We ran LDA on a (010) film of TiSi (about 10 Å thick, with Hf for the outermost Ti) and found that its density of states N(E) averaged over approximately EF ± 0.2 eV is 0.587 states/eV per atom. We ran LDA (VWN) on a (001)-oriented surface of rock-salt NTi in Fm-3m, No. 225 (t_film = 8.5 Å) and found that its density of states N(E) averaged over approximately EF ± 0.2 eV is 0.530 states/eV per atom. We ran LDA on AlMn2Zn in P4/mmm, No. 123 and found that its density of states N(E) averaged over approximately EF ± 0.2 eV is 0.698 states/eV per atom, its average Fermi velocity is 3.638 10⁵ m/s, its spin polarisation in the vicinity of the Fermi level is -53.00 % and its largest on-site spin moment is 2.764 Bohr magnetons. When a (001)-oriented surface of rock-salt LaSe (t_film = 18.3 Å) is calculated with PBE, the density of states N(E) averaged over approximately EF ± 0.2 eV is 0.590 states/eV per atom. When the (11-20) surface of Ti2OS2 in P-6m2 (8.4 Å film) is calculated with PBEsol, the density of states N(E) averaged over approximately EF ± 0.2 eV is 0.367 states/eV per atom. When the (001) surface of Ta2NbGe6 in C222 (13.6 Å film) is calculated with r2SCAN, the density of states N(E) averaged over approximately EF ± 0.2 eV is 0.616 states/eV per atom. We ran optB88-vdW on a (110)-oriented surface of C11b Si2W (t_film = 11.3 Å) and found that its density of states N(E) averaged over approximately EF ± 0.2 eV is 0.465 states/eV per atom. We ran optB88-vdW on the (110) surface of Ti4AgCu in P4/mmm (4.1 Å film) and found that its density of states N(E) averaged over approximately EF ± 0.2 eV is 1.611 states/eV per atom. We ran PW91 on TiVC2 in R-3m and found that its density of states N(E) averaged over approximately EF ± 0.2 eV is 0.433 states/eV per atom and its average Fermi velocity is 3.986 10⁵ m/s. When a (0001)-oriented surface of hexagonal Si2Ta (t_film = 6.6 Å) is calculated with PBE, the density of states N(E) averaged over approximately EF ± 0.2 eV is 0.866 states/eV per atom. When a (110)-oriented surface of AuCu I (t_film = 12.1 Å) is calculated with WC (remark: doubtful), the density of states N(E) averaged over approximately EF ± 0.2 eV is 0.258 states/eV per atom. When the (110) surface of FeNiB in Fmmm (7.1 Å film) is calculated with r2SCAN, the density of states N(E) averaged over approximately EF ± 0.2 eV is 0.648 states/eV per atom, the spin polarisation in the vicinity of the Fermi level is -38.11 % and the largest on-site spin moment is 3.015 Bohr magnetons. When AlGaNi4Re2 in C2/m, No. 12 is calculated with LDA, the density of states N(E) averaged over approximately EF ± 0.2 eV is 1.160 states/eV per atom. When a (100)-oriented surface of B2FeNi in Pmn21, No. 31 (t_film = 6.1 Å) is calculated with PBEsol (remark: doubtful), the density of states N(E) averaged over approximately EF ± 0.2 eV is 0.484 states/eV per atom. We ran PBEsol on a (100)-oriented surface of Ta2Zr in I4/mmm, No. 139 (t_film = 8.4 Å) and found that its density of states N(E) averaged over approximately EF ± 0.2 eV is 1.356 states/eV per atom. When a (11-20)-oriented surface of C2CrMo3N2 in P-3m1, No. 164 (t_film = 7.1 Å) is calculated with PBEsol (remark: doubtful), the density of states N(E) averaged over approximately EF ± 0.2 eV is 0.664 states/eV per atom. We ran LDA on a (100)-oriented surface of PtSi2Ti in Pmn21, No. 31 (t_film = 6.0 Å) and found that its density of states N(E) averaged over approximately EF ± 0.2 eV is 0.622 states/eV per atom. When a freestanding sheet of NbSSe in P-3m1, No. 164 (2-layer-thick film) is calculated with PBE+D3(BJ), the density of states N(E) averaged over approximately EF ± 0.2 eV is 0.869 states/eV per atom. We ran PBE on a (0001)-oriented surface of hcp Ru (t_film = 12.7 Å) and found that its density of states N(E) averaged over approximately EF ± 0.2 eV is 0.979 states/eV per atom. When CHfN2Nb2 in Immm, No. 71 is calculated with PBE, the density of states N(E) averaged over approximately EF ± 0.2 eV is 0.403 states/eV per atom. When a (111)-oriented surface of Fe in Fm-3m, No. 225 (t_film = 15.7 Å) is calculated with PBE (remark: doubtful), the density of states N(E) averaged over approximately EF ± 0.2 eV is 1.812 states/eV per atom. We ran PBE on a (001)-oriented slab of NiSi (~8 Å thick, outermost Si replaced by Al) and found that its density of states N(E) averaged over approximately EF ± 0.2 eV is 0.413 states/eV per atom. We ran AM05 on a (001)-oriented surface of PtSiSr in P213, No. 198 (t_film = 9.8 Å) and found that its density of states N(E) averaged over approximately EF ± 0.2 eV is 0.518 states/eV per atom. We ran r2SCAN+SOC on the (101) surface of Na2Au in I4/mcm (10.9 Å film) and found that its density of states N(E) averaged over approximately EF ± 0.2 eV is 0.303 states/eV per atom.